Q: What does DFT (PBEsol) give for rock salt AlN with As on 4.17% of the anion sites (supercell of Al<sub>48</sub>N<sub>46</sub>As<sub>2</sub>, σ<sub>ij</sub> = 0 for all components) (remark: not checked against measurements)?
A: The lattice parameter a is 4.112 angstrom.

Q: What does r2SCAN meta-GGA give for layered hexagonal (held flat) GaN with Zn on 25% of the cation sites and W on 8.33% of the cation sites (stress-free, one quasi-random Ga32Zn12W4N48 cell) (remark: not checked against measurements)?
A: The lattice parameter a is 3.341 angstrom and the c-axis lattice constant is 4.774 angstrom.

Q: What does r2SCAN+rVV10 give for layered hexagonal (held flat) Al<sub>0.75</sub>Sc<sub>0.25</sub>N with As on 8.33% of the anion sites (σ = 0, single SQS configuration, Al<sub>36</sub>Sc<sub>12</sub>N<sub>44</sub>As<sub>4</sub>) (remark: not checked against measurements)?
A: The lattice parameter a is 3.450 angstrom and the c-axis lattice constant is 4.445 angstrom.

Q: What does DFT (PBEsol) give for ZnO, layered hexagonal, buckling suppressed by constraint, Ca dopant on 25% of cation sites (epitaxially strained to the (0001) plane of the wurtzite phase at -3% biaxial strain, single Zn<sub>36</sub>Ca<sub>12</sub>O<sub>48</sub> SQS) (remark: not checked against measurements)?
A: The lattice parameter a is 3.264 angstrom and the c-axis lattice constant is 5.643 angstrom.